Compound & System & Theory & Remark & Removal energy at the easiest site found, with any ligands taken from the surface [eV] \\
\hline
initially clean amorphous InGaZnO$_{4}$ after adsorption of 6.0 HBr/nm² & removal of one surface atom as H2O(g), 1.16 nm² supercell & HSE06//r2SCAN+rVV10 & not checked against measurements; a rebuilt layer, which a real surface needn't reach; an upper bound; one patch of a glass that a learned potential made & 0.52 \\
initially unpassivated cubic TaN(100) with oxygen adsorbed to an areal density of 20.8 atoms/nm² & removal of one surface atom as Ta(g), 0.77 nm² supercell & r2SCAN+rVV10 & not checked against measurements; a rebuilt layer, which a real surface needn't reach; an upper bound; r2SCAN+rVV10's magnetism here may be an artefact; the slab may be too thin; the starting surface has a lower form & 10.94 \\
β-Si$_{3}$N$_{4}$(10$\bar{1}$0) (4.5 NH$_{2}$ nm⁻², 4.5 NH nm⁻²) covered with 4.5 nm⁻² of adsorbed HCl & removal of one surface atom as NH3(g), 1.32 nm² supercell & RPBE//r2SCAN+rVV10 & not checked against measurements; an upper bound & 1.16 \\
amorphous Si2N2O with 1.7 NH2, 3.4 OH and 3.4 NH per nm², after adsorbing 5.1 HF per nm² & removal of one surface atom as NH3(g), 1.18 nm² cell & RPBE//r2SCAN+rVV10 & not checked against measurements; a rebuilt layer, which a real surface needn't reach; an upper bound; one patch of a glass that a learned potential made; the starting surface has a lower form & 0.20 \\
F-covered Cu(100) at a coverage of 11.8 F atoms/nm², starting from the clean surface & removal of one surface atom as CuF(g), 1.01 nm² supercell & r2SCAN+rVV10 & not checked against measurements; a rebuilt layer, which a real surface needn't reach; an upper bound & 3.67 \\
initially bare Si(111), with adatoms and rest atoms (2×2), after adsorbing 3.9 F per nm² & removal of one surface atom as SiF(g), 1.53 nm² cell & RPBE//r2SCAN+rVV10 & not checked against measurements; an upper bound & 4.00 \\
GaN(10-10), with one OH on each top Ga and one H on each top N, after replacing 4.1 OH per nm² by Cl & removal of one surface atom as GaCl3(g), 0.99 nm² cell & rev-vdW-DF2//r2SCAN+rVV10 & not checked against measurements; an upper bound & 5.80 \\
diamond(111), with one H on each top C atom, after replacing 9.1 H per nm² by Cl & removal of one surface atom as CCl(g), 0.88 nm² supercell & HSE06//r2SCAN+rVV10 & not checked against measurements; an upper bound & 8.54 \\
initially bare HfN(100), after adsorbing 2.5 F per nm² & removal of one surface atom as HfF(g), 0.81 nm² cell & rev-vdW-DF2//r2SCAN+rVV10 & not checked against measurements; an upper bound & 7.72 \\
bromine-modified amorphous Al$_{2}$O$_{3}$ (bare starting surface, 2.7 substitutions/nm², each replacing one O with 2 Br) & removal of one surface atom as AlBr3(g), 1.11 nm² supercell & RPBE//r2SCAN+rVV10 & not checked against measurements; a rebuilt layer, which a real surface needn't reach; an upper bound; one patch of a glass that a learned potential made & 2.49 \\
restructured form of adsorbate-free C54-TiSi$_{2}$(001) after adsorbing 11.5 O per nm² & removal of one surface atom as Ti(g), 1.57 nm² supercell & rev-vdW-DF2//r2SCAN+rVV10 & not checked against measurements; a rebuilt layer, which a real surface needn't reach; an upper bound; r2SCAN+rVV10's magnetism here may be an artefact & 6.85 \\
F-covered Ir(100) at a coverage of 20.4 F atoms/nm², starting from the clean surface & removal of one surface atom as IrF4(g), 1.18 nm² supercell & rev-vdW-DF2//r2SCAN+rVV10 & not checked against measurements; a rebuilt layer, which a real surface needn't reach; an upper bound & 0.83 \\
O-precovered W(110) (θ_O = 0.5 ML, 2×1, threefold hollows) after F adsorption to a coverage of 7.1 nm⁻² & removal of one surface atom as WO2F2(g), 1.13 nm² supercell & RPBE//r2SCAN+rVV10 & not checked against measurements; a rebuilt layer, which a real surface needn't reach; an upper bound & 2.78 \\
pristine 4H-SiC(11$\bar{2}$0) slab after HCl adsorption at 7.5 per nm² & removal of one surface atom as SiCl4(g), 1.07 nm² supercell & r2SCAN+rVV10 & not checked against measurements; an upper bound & 9.48 \\
bare ZrN(100) following oxygen adsorption, 9.5 × 10¹⁴ cm⁻² O added & removal of one surface atom as ZrO2(g), 0.84 nm² supercell & RPBE//r2SCAN+rVV10 & not checked against measurements; a rebuilt layer, which a real surface needn't reach; an upper bound; the slab may be too thin & 7.84 \\
Ge(100) 2×1 with both atoms of every dimer bearing one H, and Br in place of 3.1 H per nm² & removal of one surface atom as GeBr(g), 1.28 nm² supercell & r2SCAN+rVV10 & not checked against measurements; an upper bound & 5.14 \\
bare GaAs(110) following oxygen adsorption, 17.7 × 10¹⁴ cm⁻² O added & removal of one surface atom as AsO(g), 1.35 nm² supercell & HSE06//r2SCAN+rVV10 & not checked against measurements; a rebuilt layer, which a real surface needn't reach; an upper bound & 3.55 \\
initially bare Si$_{0.5}$Ge$_{0.5}$(100)-p(2×2) with buckled dimers after adsorption of 9.8 Cl per nm² & removal of one surface atom as SiCl4(g), 1.23 nm² supercell & HSE06//r2SCAN+rVV10 & not checked against measurements; a rebuilt layer, which a real surface needn't reach; an upper bound; one random arrangement of the alloy & 0.47 \\
initially bare Ru(10-10), after adsorbing 4.4 F per nm² & removal of one surface atom as Ru(g), 0.92 nm² cell & r2SCAN+rVV10 & not checked against measurements; an upper bound; its electronic state is in doubt; r2SCAN+rVV10's magnetism here may be an artefact & 7.84 \\
initially adsorbate-free hexagonal La$_{2}$O$_{3}$(0001) bearing 11.6 adsorbed HCl per nm² & removal of one surface atom as H2O(g), 1.20 nm² supercell & r2SCAN+rVV10 & not checked against measurements; a rebuilt layer, which a real surface needn't reach; an upper bound & 1.39 \\
initially bare α-MoO3(010), after adsorbing 1.5 HCl per nm² & removal of one surface atom as H2O(g), 1.29 nm² cell & rev-vdW-DF2//r2SCAN+rVV10 & not checked against measurements; an upper bound; the slab may be too thin & 0.99 \\
SrO-terminated tetragonal SrTiO$_{3}$(001), hydroxylated and reconstructed, with bridging OH (two Sr each) and lattice OH, and F in place of 6.6 OH per nm² & removal of one surface atom as TiF4(g), 1.21 nm² supercell & HSE06//r2SCAN+rVV10 & not checked against measurements; an upper bound & 7.68 \\
initially bare Au(100), after adsorbing 5.9 F per nm² & removal of one surface atom as AuF(g), 1.34 nm² cell & rev-vdW-DF2//r2SCAN+rVV10 & not checked against measurements; an upper bound & 3.23 \\
initially bare Rh(100), after adsorbing 3.5 F per nm² & removal of one surface atom as Rh(g), 1.15 nm² cell & r2SCAN+rVV10 & not checked against measurements; an upper bound; its electronic state is in doubt & 6.62 \\